DFT results

Formula  Case  Method  Remark  Quadrupole coupling C_Q of ⁷¹Ga [MHz]
a-InGaZnO4  Ga atom (bonded to 5 O; 3.80 Å from the defect) at an O vacancy holding one H (charge -1; as H on metal; the missing O was bonded to 1 In, 1 Ga and 1 Zn; nearest metals In at 1.9 Å, Ga at 2.1 Å, Zn at 2.1 Å, Ga at 2.8 Å and Ga at 3.2 Å)  HSE06 on r²SCAN geometries  such values missed their lab check; a learned potential made the glass; it may ionize in a larger cell; metals trap two of the electrons, and in HSE06 such forms are almost never as stable as charge +1  -18.4